{"compound": "Sn3Pb6Si", "space_group": "R3m", "method": "vdW-DF2", "density of states within about 0.2 eV of the Fermi level [states/eV per atom]": 0.329}
{"compound": "trigonal InGa3P2Sb2", "space_group": "P3m1, no. 156", "system": "+3% biaxial strain in the (0001) plane, other dimensions held", "method": "r²SCAN+SOC", "density of states within about 0.2 eV of the Fermi level [states/eV per atom]": 0.030, "energy relative to the unstrained cell [meV/atom]": 20.75, "mean in-plane stress, positive in tension [GPa]": 3.997}
{"compound": "orthorhombic Mo4Al3Pt", "space_group": "Cmm2, no. 35", "method": "r2SCAN", "density of states within about 0.2 eV of the Fermi level [states/eV per atom]": 0.605}
{"compound": "tetragonal SrPbP", "space_group": "P4/nmm, no. 129", "system": "at 3 GPa", "method": "N12", "density of states within about 0.2 eV of the Fermi level [states/eV per atom]": 0.239}
{"compound": "RuSF", "space_group": "P3m1", "method": "LDA", "density of states within about 0.2 eV of the Fermi level [states/eV per atom]": 1.002, "mean Fermi velocity [10⁵ m/s]": 1.406, "spin polarisation near the Fermi level [%]": -14.86, "largest spin moment on one atom [μB]": 0.233}
{"compound": "ZrPt2Cu", "space_group": "I4/mmm", "system": "on the lattice of TiPt2Cu", "method": "LDA", "density of states within about 0.2 eV of the Fermi level [states/eV per atom]": 0.348, "mean Fermi velocity [10⁵ m/s]": 5.956}
{"compound": "orthorhombic CaLaGaSi", "space_group": "Amm2, no. 38", "method": "r2SCAN", "density of states within about 0.2 eV of the Fermi level [states/eV per atom]": 0.376, "mean Fermi velocity [10⁵ m/s]": 3.337, "Drude plasma energy (mean over directions) [eV]": 2.211, "resistivity times mean free path, ρλ (mean over directions) [10⁻¹⁶ Ω m²]": 39.02}
{"compound": "cubic Mg4LaY", "space_group": "F-43m, no. 216", "method": "WC", "density of states within about 0.2 eV of the Fermi level [states/eV per atom]": 1.069}
{"compound": "fluorite-type lanthanum dihydride", "space_group": "Fm-3m, no. 225", "system": "+3% biaxial strain in the (110) plane, other dimensions held", "method": "LDA", "density of states within about 0.2 eV of the Fermi level [states/eV per atom]": 0.333, "mean Fermi velocity [10⁵ m/s]": 4.897, "energy relative to the unstrained cell [meV/atom]": 11.65, "mean in-plane stress, positive in tension [GPa]": 4.517}
{"compound": "orthorhombic Ti2RuAl5", "space_group": "Cmmm, no. 65", "method": "rev-vdW-DF2", "density of states within about 0.2 eV of the Fermi level [states/eV per atom]": 0.643}
{"compound": "orthorhombic chromium monoboride", "method": "AM05", "density of states within about 0.2 eV of the Fermi level [states/eV per atom]": 0.669, "mean Fermi velocity [10⁵ m/s]": 3.403}
{"compound": "hexagonal Li5Ni", "space_group": "P-62m, no. 189", "method": "HSE06", "density of states within about 0.2 eV of the Fermi level [states/eV per atom]": 0.308}
{"compound": "trigonal Hf2SnSe4Te2", "space_group": "P3m1, no. 156", "method": "HSE06", "density of states within about 0.2 eV of the Fermi level [states/eV per atom]": 0.115}
{"compound": "Ta3TiC4", "space_group": "Pmmm", "method": "LDA", "density of states within about 0.2 eV of the Fermi level [states/eV per atom]": 0.331}
{"compound": "tetragonal RuPdZn2", "space_group": "P4/mmm, no. 123", "method": "r2SCAN", "density of states within about 0.2 eV of the Fermi level [states/eV per atom]": 0.849, "mean Fermi velocity [10⁵ m/s]": 3.520, "Drude plasma energy (mean over directions) [eV]": 5.289, "Drude plasma energy (in the basal plane) [eV]": 5.546, "Drude plasma energy (along c) [eV]": 4.734, "resistivity times mean free path, ρλ (mean over directions) [10⁻¹⁶ Ω m²]": 7.844}
{"compound": "Sc4Cu3", "space_group": "R-3m", "system": "on the lattice of Sc4Ir3", "method": "r2SCAN", "density of states within about 0.2 eV of the Fermi level [states/eV per atom]": 0.811}
{"compound": "L12 Pt3Sn", "system": "+2% biaxial strain in the (001) plane", "method": "WC", "density of states within about 0.2 eV of the Fermi level [states/eV per atom]": 0.287, "mean Fermi velocity [10⁵ m/s]": 3.299}
{"compound": "trigonal V2Nb4C3", "space_group": "P-3m1, no. 164", "method": "r2SCAN", "remark": "doubtful", "density of states within about 0.2 eV of the Fermi level [states/eV per atom]": 0.402}
{"compound": "tetragonal BaZnAgGe2", "space_group": "I-4m2, no. 119", "method": "HSE06", "density of states within about 0.2 eV of the Fermi level [states/eV per atom]": 0.233}
{"compound": "Cd2Al", "space_group": "Cmmm", "method": "LDA (VWN)", "density of states within about 0.2 eV of the Fermi level [states/eV per atom]": 0.341}
{"compound": "orthorhombic Lu2Mn3NiSi4", "space_group": "C222, no. 21", "method": "PBEsol", "density of states within about 0.2 eV of the Fermi level [states/eV per atom]": 0.580, "spin polarisation near the Fermi level [%]": -13.79, "largest spin moment on one atom [μB]": 1.774}
{"compound": "Cu2PdZn4", "space_group": "I4/mmm", "system": "on the lattice of Ir2PdZn4", "method": "BEEF-vdW", "density of states within about 0.2 eV of the Fermi level [states/eV per atom]": 0.393}
{"compound": "Ti4GePN2", "space_group": "P-6m2", "method": "PBEsol", "density of states within about 0.2 eV of the Fermi level [states/eV per atom]": 0.419, "shear modulus (Hill average) [GPa]": 118.6, "Young's modulus (Hill average) [GPa]": 295.5, "elastic constant C11 [GPa]": 307.7, "elastic constant C12 [GPa]": 118.5, "elastic constant C13 [GPa]": 134.5}
{"compound": "FeSi-type PtAl", "system": "+1.6% biaxial strain in the (111) plane", "method": "optPBE-vdW", "density of states within about 0.2 eV of the Fermi level [states/eV per atom]": 0.234, "energy relative to the unstrained cell [meV/atom]": 6.262, "mean in-plane stress, positive in tension [GPa]": 4.054}